First-principles data

Within r2SCAN molecular dynamics, one impact of a neutral 15 eV He atom on clean W(100) (normal incidence, impact parameters 1.46 and 1.59 Å to two top-layer W atoms, slab at 0 K, depth measured from the topmost host atom, positive inward) (remark: one trajectory, not a mean) is found to have a projectile depth at 17.8 fs of 0.65 Å, a projectile depth at 18.4 fs of 0.67 Å, a projectile depth at 37 fs of 1.70 Å, a projectile depth at 56.4 fs of 0.66 Å, a projectile depth at 70.9 fs of -0.95 Å and a projectile depth at 84.9 fs of -3.42 Å.